First-principles data

crystal; system; method; remark; forward intrinsic coercive field (maximum-slope estimate from the switching path) [MV/cm]; intrinsic coercive field from the maximum slope of the switching path, backward [MV/cm]
wurtzite AlN with In on 33.3% of the cation sites; (0001) film at +3% biaxial strain, one quasi-random Al32In16N48 cell, uniform polarization reversal through the layered hexagonal structure; DFT-r2SCAN; "the same calculation in r2SCAN+rVV10 missed its lab check; real films switch at far lower fields"; 28.3; 28.8
Ga–Sc co-doped polar o-phase ZrO2 (Pca2_1) with Ga on 6.25% and Sc on 6.25% of cation sites, compensated by vacancies on 3.12% of O sites; stress-free, one SQS (Zr28Ga2Sc2O62), homogeneous switching, polar layers become spacers and spacers become polar; DFT-PBEsol; "the same calculation in r2SCAN+rVV10 missed its lab check; the polar phase is strongly distorted; real films switch at far lower fields"; 6.5; 4.7
HfO2:Sr (Pca2₁, 3.12% cation-site substitution, 1.56% of O sites vacant for charge balance); (001) thin film, in-plane biaxial strain -3%, one Hf31SrO63 quasirandom supercell, homogeneous ferroelectric switching along the Pbcm path in which O²⁻ penetrates the cation planes; DFT-r2SCAN; "the same calculation in r2SCAN+rVV10 missed its lab check; real films switch at far lower fields"; 22.0; 20.0
wurtzite AlN with Sc on 27.1% of the cation sites; (0001) film at +1% biaxial strain, one quasi-random Al35Sc13N48 cell, uniform polarization reversal through the layered hexagonal structure; DFT (LDA); "the same calculation in r2SCAN+rVV10 missed its lab check; real films switch at far lower fields"; 18.0; 17.6
Sc-substituted wurtzite GaN (50% cation-site substitution); ε = 0% (biaxial), (0001) film, Ga24Sc24N48 SQS supercell, collective wurtzite-to-wurtzite inversion via the layered-hexagonal geometry; DFT (LDA); "the same calculation in r2SCAN+rVV10 missed its lab check; real films switch at far lower fields"; 14.0; 13.9
wurtzite Al0.67Sc0.33N with Ti on 4.17% of the cation sites and C on 4.17% of the anion sites; stress-free, one quasi-random Al30Sc16Ti2C2N46 cell, uniform polarization reversal through the layered hexagonal structure; DFT-PBEsol; "the same calculation in r2SCAN+rVV10 missed its lab check; real films switch at far lower fields"; 7.6; 6.4
polar orthorhombic (Pca21) ZrO2 with Gd on 6.25% of the cation sites, Sc on 6.25% of the cation sites and compensating vacancies on 3.12% of the O sites; stress-free, one quasi-random Zr28Gd2Sc2O62 cell, uniform polarization reversal with the polar and spacer layers swapping roles; DFT-PBEsol; "the same calculation in r2SCAN+rVV10 missed its lab check; a more distorted form of the stress-free polar phase is lower; real films switch at far lower fields"; 5.2; 3.1
wurtzite AlN with an In cation site fraction of 16.7% and every dopant column along c fully occupied; zero stress, Al40In8N48 supercell, homogeneous polarization switching via the layered hexagonal phase; DFT (LDA); "the same calculation in r2SCAN+rVV10 missed its lab check; real films switch at far lower fields"; 35.2; 35.3